{"compound": "Ag2MnSiSe4", "space_group": "I-4", "method": "r2SCAN", "me* [m0]": 0.20}
{"compound": "YbFCl", "space_group": "P4/nmm", "system": "at 3 GPa", "method": "PBEsol", "remark": "doubtful: two programs disagree under PBEsol", "me* [m0]": 0.46}
{"compound": "C12H14Cl4N4O2Pt", "space_group": "P-1", "system": "at 1.5 GPa", "method": "LDA", "me* [m0]": 3.11}
{"compound": "YScO4 (yttrium scandium oxide)", "space_group": "Cm", "method": "r2SCAN", "remark": "doubtful", "me* [m0]": 4.79}
{"compound": "CsCoS2", "space_group": "R3m", "system": "on the lattice of CsIrS2", "method": "rVV10", "me* [m0]": 0.65}
{"compound": "calcium difluoride", "space_group": "P42/mnm", "method": "HSE06", "me* [m0]": 0.60}
{"compound": "wurtz-stannite MgCu2SiS4", "system": "-0.75% (100) biaxial strain", "method": "PBEsol", "me* [m0]": 0.25}
{"compound": "Al8As3Sb5", "space_group": "R3m", "method": "PBEsol", "me* [m0]": 0.15}
{"compound": "Ca4SnGeS6", "space_group": "C2/m", "method": "r2SCAN", "remark": "doubtful", "me* [m0]": 0.19}
{"compound": "CsRbOsO4 (cesium rubidium osmium oxide)", "space_group": "I-4", "method": "r2SCAN", "me* [m0]": 3.40}
{"compound": "Y2Si2O7", "space_group": "P21/m", "system": "+1% biaxial strain in the (001) plane", "method": "PBEsol", "me* [m0]": 0.47}
{"compound": "CClN", "space_group": "Imm2", "method": "HSE03", "me* [m0]": 1.06}
{"compound": "ScAgCr2O8", "space_group": "I-4m2", "method": "r2SCAN", "me* [m0]": 1.42}
{"compound": "Mg2LuTaO6 (magnesium lutetium tantalum oxide)", "space_group": "R3", "method": "HSE06", "me* [m0]": 1.94}
{"compound": "Ge2SSe", "space_group": "Pmn21", "method": "rev-vdW-DF2", "me* [m0]": 0.27}
{"compound": "C8H9NOS", "space_group": "P-1", "method": "SCAN+rVV10", "remark": "doubtful", "me* [m0]": 3.98}